Within DFT-r2SCAN, orthorhombic Al2InN3 (space group Cmc2_1) is found to have a theoretical band gap of 2.8 eV.